rhombohedral perovskite KNbO3, uniaxial [1-100] strain of -1.5%; GGA-PBEsol; wavenumber of the lowest-lying optical phonon at the Brillouin zone centre (negative if imaginary) 99.81 1/cm; average high-frequency dielectric constant 5.530; orientationally averaged refractive index in the long-wavelength limit 2.352 [measured: unstrained KNbO3 (Amm2): electronic permittivity 4.69, refractive index 2.33 (at 633 nm)]
Zr2Ru3Si (R-3m); GGA-PBEsol; wavenumber of the lowest-lying optical phonon at the Brillouin zone centre (negative if imaginary) -59.01 1/cm
BaCuIn3 (Pm-3m); SevenNet-0 (machine-learned potential); wavenumber of the lowest-lying optical phonon at the Brillouin zone centre (negative if imaginary) -32.08 1/cm
AlBrI2 (P-1); PET-OMAD-S+D3(BJ) (machine-learned potential); wavenumber of the lowest-lying optical phonon at the Brillouin zone centre (negative if imaginary) 27.86 1/cm
Cd5HgSe4Te2 (P3m1); MACE-MPA-0+D3(BJ) (machine-learned potential); wavenumber of the lowest-lying optical phonon at the Brillouin zone centre (negative if imaginary) 16.38 1/cm
NiF3 (Pm-3m), using the TiF3 cell parameters; SevenNet-l3i5 (machine-learned potential); wavenumber of the lowest-lying optical phonon at the Brillouin zone centre (negative if imaginary) 148.5 1/cm
B2AsN (P-4m2), at 2 GPa; SG4; wavenumber of the lowest-lying optical phonon at the Brillouin zone centre (negative if imaginary) 295.4 1/cm
Zr3VO (Pm-3m); PBEsol+U; wavenumber of the lowest-lying optical phonon at the Brillouin zone centre (negative if imaginary) 161.2 1/cm
tau-MnAl (P4/mmm), -0.8% equibiaxial strain in (110); r²SCAN; wavenumber of the lowest-lying optical phonon at the Brillouin zone centre (negative if imaginary) 278.2 1/cm
Al4SnSiS2 (I-4); LDA; wavenumber of the lowest-lying optical phonon at the Brillouin zone centre (negative if imaginary) 89.75 1/cm
Hf4ZnC2S (P-6m2); GGA-PBEsol; wavenumber of the lowest-lying optical phonon at the Brillouin zone centre (negative if imaginary) 59.55 1/cm
Ag4TiTe4 (I-42m); HSE; wavenumber of the lowest-lying optical phonon at the Brillouin zone centre (negative if imaginary) 31.60 1/cm
Cd3In3P3Se2S (Cm), at 1 GPa; SevenNet-l3i5 (machine-learned potential); wavenumber of the lowest-lying optical phonon at the Brillouin zone centre (negative if imaginary) 45.28 1/cm
BaCaBiTaO6 (R3); r2SCAN+D3(BJ); wavenumber of the lowest-lying optical phonon at the Brillouin zone centre (negative if imaginary) 93.12 1/cm; average high-frequency dielectric constant 4.900; orientationally averaged refractive index in the long-wavelength limit 2.214; extraordinary minus ordinary refractive index -0.063
Al2Ga2P2AsSb (Pmm2); GGA-PBEsol; wavenumber of the lowest-lying optical phonon at the Brillouin zone centre (negative if imaginary) 65.45 1/cm
2H-WSe2 (P6_3/mmc), sheared by +4.5% between the [1-100] and [11-20] axes; LDA; wavenumber of the lowest-lying optical phonon at the Brillouin zone centre (negative if imaginary) 24.61 1/cm
delta-Ga2O3; GGA-PBEsol; wavenumber of the lowest-lying optical phonon at the Brillouin zone centre (negative if imaginary) 139.3 1/cm
Ca3MgCu2 (P4/mmm), -1% equibiaxial strain in (100); r²SCAN; wavenumber of the lowest-lying optical phonon at the Brillouin zone centre (negative if imaginary) 71.47 1/cm
Bi2S3 (R-3c), uniaxial [0001] strain of +1.6%; SOGGA; wavenumber of the lowest-lying optical phonon at the Brillouin zone centre (negative if imaginary) 42.47 1/cm
Na2TlPSe4 (I-42m); GGA-PBEsol (remark: doubtful); wavenumber of the lowest-lying optical phonon at the Brillouin zone centre (negative if imaginary) 23.67 1/cm
Al3BN2As2 (Cm); GGA-PBEsol; wavenumber of the lowest-lying optical phonon at the Brillouin zone centre (negative if imaginary) 87.26 1/cm
LiTaOsSi (F-43m); GGA-PBEsol; wavenumber of the lowest-lying optical phonon at the Brillouin zone centre (negative if imaginary) 191.0 1/cm; average high-frequency dielectric constant 20.91; orientationally averaged refractive index in the long-wavelength limit 4.573; extraordinary minus ordinary refractive index 0.000
CaZrO3 (R-3); GGA-PBEsol; wavenumber of the lowest-lying optical phonon at the Brillouin zone centre (negative if imaginary) 159.4 1/cm; average high-frequency dielectric constant 4.143; average κ_L at 300 K 9.445 W m⁻¹ K⁻¹; lattice contribution to the thermal conductivity normal to the c axis at 300 K 10.34 W m⁻¹ K⁻¹; lattice thermal conductivity κ_L along c at 300 K 7.654 W m⁻¹ K⁻¹; directionally averaged lattice thermal conductivity at 300 K without isotope scattering 9.540 W m⁻¹ K⁻¹ [measured: CaZrO3 (Pnma): thermal conductivity 4.6 W/(m K) (commercial dielectric ceramic grade)]
Pb3CdTe4 (Cmmm); GFN1-xTB (tight binding); wavenumber of the lowest-lying optical phonon at the Brillouin zone centre (negative if imaginary) 29.58 1/cm
CdSiP2 (I-42d), uniaxial [110] strain of +2.4%; GGA-PBEsol; wavenumber of the lowest-lying optical phonon at the Brillouin zone centre (negative if imaginary) 64.01 1/cm
LiIr2Ge2 (I4/mmm); MACE-MPA-0 (machine-learned potential); wavenumber of the lowest-lying optical phonon at the Brillouin zone centre (negative if imaginary) -126.5 1/cm
Ba3BeN2S (P4/mmm); MACE-MPA-0 (machine-learned potential); wavenumber of the lowest-lying optical phonon at the Brillouin zone centre (negative if imaginary) -102.5 1/cm
2H-ScCuO2 (P6_3/mmc), uniaxial [1-100] strain of -2%; GGA-PBEsol; wavenumber of the lowest-lying optical phonon at the Brillouin zone centre (negative if imaginary) 50.56 1/cm; average high-frequency dielectric constant 6.144; orientationally averaged refractive index in the long-wavelength limit 2.479
MgAl2O4 (Cmcm), +2.25% uniaxial strain along [100]; GGA-PBEsol; wavenumber of the lowest-lying optical phonon at the Brillouin zone centre (negative if imaginary) 102.2 1/cm; average high-frequency dielectric constant 3.358; orientationally averaged refractive index in the long-wavelength limit 1.833 [measured: unstrained MgAl2O4 (Fd-3m): electronic permittivity 2.95 (square of refractive index, labelled sodium D line); unstrained MgAl2O4 (spinel, Fd-3m): refractive index 1.72 (visible light)]
TiPt2 (Cmcm); MACE-MPA-0 (machine-learned potential); wavenumber of the lowest-lying optical phonon at the Brillouin zone centre (negative if imaginary) 64.00 1/cm
Cs2Mg2Si2O7 (P-31m); PET-OMAD-S (machine-learned potential); wavenumber of the lowest-lying optical phonon at the Brillouin zone centre (negative if imaginary) 56.63 1/cm; average κ_L at 300 K 3.747 W m⁻¹ K⁻¹; lattice contribution to the thermal conductivity normal to the c axis at 300 K 2.812 W m⁻¹ K⁻¹; lattice thermal conductivity κ_L along c at 300 K 5.616 W m⁻¹ K⁻¹; directionally averaged lattice thermal conductivity at 300 K without isotope scattering 3.776 W m⁻¹ K⁻¹
YCu3P (I4mm); HSE; wavenumber of the lowest-lying optical phonon at the Brillouin zone centre (negative if imaginary) 122.0 1/cm